DFT results

## SnInCu (F-43m)
RPA@r2SCAN results
formation enthalpy: 0.0 eV per atom